DFT results

When the reaction Cl* + BuSH → SBu* + HCl (BuSH = butanethiol) on β-Si3N4(0001) surface with 6.0 Cl atoms and 6.0 NH groups per nm² (1.50 nm² cell, gas at 10 Pa) is calculated with transition-state theory on r2SCAN+rVV10 (remark: this method missed its lab check on sticking probabilities), the Arrhenius activation energy referenced to the adsorbed state at 250 °C is 1.90 eV, the log10 of the prefactor of the reaction from the adsorbed state in s⁻¹ at 250 °C is 10.8, the log k (base 10, k in s⁻¹) for the surface reaction from the adsorbed state at 250 °C is -7.4, the log10 of the backward rate constant (s⁻¹) at 250 °C is -4.0 and the log10 of the probability of reaction per gas-surface collision at 250 °C is -21.4. When the reaction [C4H10O3P]* + Ru(tmm)(CO)3 → [C4H10O3P]Ru(tmm)(CO)2* + CO (Ru(tmm)(CO)3 = tricarbonyl(trimethylenemethane)ruthenium) at a full inhibitor layer of butylphosphonic acid (bound by BuPO3H2 + OH* → PC4H10O3* + H2O; 5.4 per nm²), less one molecule per cell, on amorphous Al2O3 with 7.2 OH per nm² (1.11 nm² cell, gas at 10 Pa) is calculated with transition-state theory on HSE06-D3(BJ)//r2SCAN+rVV10 (remark: not checked against measurements; one patch of a glass that a learned potential made; the reference layer relaxed to a lower form; the slab has a lower form; with estimated vibrations), the Arrhenius activation energy referenced to the adsorbed state at 250 °C is 1.69 eV, the log k (base 10, k in s⁻¹) for the surface reaction from the adsorbed state at 250 °C is -4.3, the log10 of the backward rate constant (s⁻¹) at 250 °C is 11.0, the activation energy from the local Arrhenius slope for gaseous product desorption at 250 °C is 0.26 eV, the lg(k_des/s⁻¹) for gaseous product desorption, T = 250 °C is 12.6 and the log10 of the probability of reaction per gas-surface collision at 250 °C is -17.4. We ran transition-state theory on optB88-vdW//r2SCAN+rVV10 on the reaction RuO4 → RuO3* + O* at a full inhibitor layer of 2,2,6,6-tetramethyl-3,5-heptanedione (enol) (bound by Hthd → C11H19O2* + ½ H2; 1.3 per nm²), less one molecule per cell, on bare Cu(111) (1.48 nm² cell, gas at 10 Pa) (remark: not checked against measurements; the inhibitors move aside, over an unknown barrier; with estimated vibrations) and found that its Arrhenius activation energy referenced to the adsorbed state at 250 °C is 0.94 eV, its log k (base 10, k in s⁻¹) for the surface reaction from the adsorbed state at 250 °C is 4.1, its log10 of the backward rate constant (s⁻¹) at 250 °C is 9.9 and its log10(r_fwd / s⁻¹) per site at 250 °C, reverse reaction neglected is 3.9. When the reaction O-H* + SiH2(NEt2)2 → O-SiH2(NEt2)* + HNEt2 (SiH2(NEt2)2 = bis(diethylamino)silane) on a-SiO2 with a surface OH coverage of 4.1 per nm² (1.45 nm² cell, gas at 10 Pa) is calculated with transition-state theory on r2SCAN+rVV10 (remark: this method missed its lab check on sticking probabilities; one patch of a glass that a learned potential made; the reference surface relaxed to a lower form; the slab has a lower form), the Arrhenius activation energy referenced to the adsorbed state at 250 °C is 0.39 eV, the log10 of the prefactor of the reaction from the adsorbed state in s⁻¹ at 250 °C is 11.5, the log k (base 10, k in s⁻¹) for the surface reaction from the adsorbed state at 250 °C is 7.7, the log10 of the backward rate constant (s⁻¹) at 250 °C is 5.0 and the log10 of the probability of reaction per gas-surface collision at 250 °C is -1.5. When the reaction Ru(tmm)(CO)3 → C7H5O3Ru* + H* (by C-H scission; Ru(tmm)(CO)3 = tricarbonyl(trimethylenemethane)ruthenium) at a full inhibitor layer of butanethiol (bound by BuSH → C4H9* + S* + ½ H2; 2.7 per nm²) on bare W(110) slab (1.48 nm² cell, gas at 10 Pa) is calculated with transition-state theory on optB88-vdW//r2SCAN+rVV10 (remark: not checked against measurements; an unconfirmed saddle; the inhibitors move aside, over an unknown barrier; with estimated vibrations), the Arrhenius activation energy referenced to the adsorbed state at 250 °C is 0.85 eV, the log k (base 10, k in s⁻¹) for the surface reaction from the adsorbed state at 250 °C is 2.1, the log10 of the backward rate constant (s⁻¹) at 250 °C is 5.6 and the log10 of the probability of reaction per gas-surface collision at 250 °C is -9.4. When the reaction Si(nPr)Cl3 → Si(nPr)Cl2* + Cl* (Si(nPr)Cl3 = trichloro(propyl)silane) on TiN(100) (clean surface) (1.16 nm² cell, gas at 10 Pa) is calculated with transition-state theory on optB88-vdW//r2SCAN+rVV10 (remark: r2SCAN+rVV10 missed its lab check on sticking probabilities), the Arrhenius activation energy referenced to the adsorbed state at 250 °C is 0.15 eV, the log k (base 10, k in s⁻¹) for the surface reaction from the adsorbed state at 250 °C is 11.6, the log10 of the backward rate constant (s⁻¹) at 250 °C is 9.2 and the log10(r_fwd / s⁻¹) per site at 250 °C, reverse reaction neglected is 4.2. When the reaction HfCp(NMe2)3 → C11H22HfN3* + H* (by C-H scission; HfCp(NMe2)3 = (cyclopentadienyl)tris(dimethylamido)hafnium) at a full inhibitor layer of 2,2,6,6-tetramethyl-3,5-heptanedione (enol) (bound by Hthd → C11H19O2* + ½ H2; 1.9 per nm²), less one molecule per cell, on bare Ru(0001) slab (1.57 nm² cell, gas at 10 Pa) is calculated with transition-state theory on rev-vdW-DF2//r2SCAN+rVV10 (remark: not checked against measurements; the inhibitors move aside, over an unknown barrier; with estimated vibrations), the Arrhenius activation energy referenced to the adsorbed state at 250 °C is 0.80 eV, the log k (base 10, k in s⁻¹) for the surface reaction from the adsorbed state at 250 °C is 5.3, the log10 of the backward rate constant (s⁻¹) at 250 °C is 3.5 and the log10 of the probability of reaction per gas-surface collision at 250 °C is -0.2. We ran transition-state theory on optB88-vdW//r2SCAN+rVV10 on the reaction O-H* + Ru(dmpd)2 → O-Ru(dmpd)* + Hdmpd (Ru(dmpd)2 = bis(2,4-dimethylpentadienyl)ruthenium) on amorphous TiO2 with 4.1 OH per nm² (1.46 nm² cell, gas at 10 Pa) (remark: r2SCAN+rVV10 missed its lab check on sticking probabilities; one patch of a glass that a learned potential made) and found that its Arrhenius activation energy referenced to the adsorbed state at 250 °C is 0.56 eV, its log k (base 10, k in s⁻¹) for the surface reaction from the adsorbed state at 250 °C is 6.6, its log10 of the backward rate constant (s⁻¹) at 250 °C is 6.0 and its log10(r_fwd / s⁻¹) per site at 250 °C, reverse reaction neglected is 4.1. We ran transition-state theory on HSE06-D3(BJ)//r2SCAN+rVV10 on the reaction [C4H8O]H* + Ru(EtCp)2 → [C4H8O]Ru(EtCp)* + EtCpH (Ru(EtCp)2 = bis(ethylcyclopentadienyl)ruthenium) at a full inhibitor layer of butanal (bound by butanal + H* → C4H9O*; 3.0 per nm²) on hydroxylated monoclinic ZrO2(-111) with 4.5 bridging OH nm⁻² (1.33 nm² cell, gas at 10 Pa) (remark: not checked against measurements; from a constrained structure, not a true saddle; with estimated vibrations) and found that its Arrhenius activation energy referenced to the adsorbed state at 250 °C is 2.24 eV, its log k (base 10, k in s⁻¹) for the surface reaction from the adsorbed state at 250 °C is -9.1, its log10 of the backward rate constant (s⁻¹) at 250 °C is 9.9 and its log10 of the probability of reaction per gas-surface collision at 250 °C is -21.2. When the reaction [C2H3O2]* + Hf(NMe2)4 → NMe2* + [C2H3O2]Hf(NMe2)3* (Hf(NMe2)4 = tetrakis(dimethylamido)hafnium) at a full inhibitor layer of acetic acid (bound by AcOH + OH* → C2H3O2* + H2O; 5.7 per nm²) on OH-terminated wz-CoO(0001), 5.7 bridge-bonded OH per nm², a model for cobalt's native oxide (1.40 nm² cell, gas at 10 Pa) is calculated with transition-state theory on optB88-vdW//r2SCAN+rVV10 (remark: not checked against measurements; an unconfirmed saddle; this method nearly closes the oxide's gap; with estimated vibrations), the Arrhenius activation energy referenced to the adsorbed state at 250 °C is 1.57 eV, the log k (base 10, k in s⁻¹) for the surface reaction from the adsorbed state at 250 °C is -5.2, the log10 of the backward rate constant (s⁻¹) at 250 °C is 3.8 and the log10(r_fwd / s⁻¹) per site at 250 °C, reverse reaction neglected is -14.1. When the reaction O-H* + Hf(NMe2)4 → O-Hf(NMe2)3* + HNMe2 (Hf(NMe2)4 = tetrakis(dimethylamido)hafnium) at a full inhibitor layer of bis(dimethylamino)dimethylsilane (bound by SiMe2(NMe2)2 + H* → SiC4H12N* + C2H7N; 1.4 per nm²), less one molecule per cell, on model native oxide of Cu: Cu2O(100), bridging OH coverage 5.6 per nm² (1.43 nm² cell, gas at 10 Pa) is calculated with transition-state theory on rev-vdW-DF2//r2SCAN+rVV10 (remark: not checked against measurements; an unconfirmed saddle; with estimated vibrations), the Arrhenius activation energy referenced to the adsorbed state at 250 °C is 0.14 eV, the log k (base 10, k in s⁻¹) for the surface reaction from the adsorbed state at 250 °C is 11.8, the log10 of the backward rate constant (s⁻¹) at 250 °C is 4.9 and the log10 of the probability of reaction per gas-surface collision at 250 °C is -0.3. We ran transition-state theory on HSE06-D3(BJ)//r2SCAN+rVV10 on the reaction Si-H* + hexyne → Si-(hexyne·H)* (hexyne = 3-hexyne) on H/Si(100)-(2×1) at one H per dimer atom (1.18 nm² cell, gas at 10 Pa) (remark: r2SCAN+rVV10 missed its lab check on sticking probabilities; a higher saddle may lie on the way; an unconfirmed saddle) and found that its Arrhenius activation energy referenced to the adsorbed state at 250 °C is 1.24 eV, its log k (base 10, k in s⁻¹) for the surface reaction from the adsorbed state at 250 °C is -0.6, its log10 of the backward rate constant (s⁻¹) at 250 °C is -14.8 and its log10 of the probability of reaction per gas-surface collision at 250 °C is -13.4. When the reaction [C5H7O2]* + MoCl5 → Cl* + [C5H7O2]MoCl4* at a full inhibitor layer of acetylacetone (enol) (bound by Hacac → C5H7O2* + ½ H2; 3.3 per nm²) on bare Mo(110) slab (1.54 nm² cell, gas at 10 Pa) is calculated with transition-state theory on optB88-vdW//r2SCAN+rVV10 (remark: not checked against measurements; each molecule is taken to wait as the bound ion; from a constrained structure, not a true saddle; the adsorbed precursor is ionized, so this holds only at about one per cell; with estimated vibrations), the Arrhenius activation energy referenced to the adsorbed state at 400 °C is 1.28 eV, the log k (base 10, k in s⁻¹) for the surface reaction from the adsorbed state at 400 °C is 2.4 and the log10(r_fwd / s⁻¹) per site at 400 °C, reverse reaction neglected is 1.3. When the reaction [C6H6N]* + Ru(tmm)(CO)3 → [C6H6N]Ru(tmm)(CO)2* + CO (Ru(tmm)(CO)3 = tricarbonyl(trimethylenemethane)ruthenium) at a full inhibitor layer of aniline (bound by aniline + OH* → C6H6N* + H2O; 3.9 per nm²) on amorphous Ta2O5 with 4.7 OH per nm² (1.27 nm² cell, gas at 10 Pa) is calculated with transition-state theory on r2SCAN+rVV10 (remark: not checked against measurements; one patch of a glass that a learned potential made; the slab has a lower form; with estimated vibrations), the Arrhenius activation energy referenced to the adsorbed state at 250 °C is 2.45 eV, the log10 of the prefactor of the reaction from the adsorbed state in s⁻¹ at 250 °C is 12.8, the log k (base 10, k in s⁻¹) for the surface reaction from the adsorbed state at 250 °C is -10.8, the log10 of the backward rate constant (s⁻¹) at 250 °C is 12.7 and the log10 of the probability of reaction per gas-surface collision at 250 °C is -24.0. We ran transition-state theory on r2SCAN+rVV10 on the reaction Hf(NMe2)4 → HfC8H24N4(H)* (in which the surface's O-H bond parts, with what it took from the surface in brackets; Hf(NMe2)4 = tetrakis(dimethylamido)hafnium) at a full inhibitor layer of hexamethyldisilazane (bound by SiMe3(NHSiMe3) + H* → SiC3H9* + SiC3H11N; 2.5 per nm²) on a-HfO2 with a surface OH coverage of 6.7 per nm² (1.19 nm² cell, gas at 10 Pa) (remark: not checked against measurements; one patch of a glass that a learned potential made; with estimated vibrations) and found that its Arrhenius activation energy referenced to the adsorbed state at 250 °C is 0.28 eV, its log10 of the prefactor of the reaction from the adsorbed state in s⁻¹ at 250 °C is 10.8, its log k (base 10, k in s⁻¹) for the surface reaction from the adsorbed state at 250 °C is 8.1 and its log10(r_fwd / s⁻¹) per site at 250 °C, reverse reaction neglected is -2.3.